## free film of brookite (Pbca) TiO2, bare, from bulk and surface energies alone
r2SCAN+rVV10 results
remark: this method missed its lab check; probably wrong, as the bulk phases come out in the wrong order
thickness above which it is more stable than the rutile (P42/mnm) phase (at that phase's density): 5.9 nm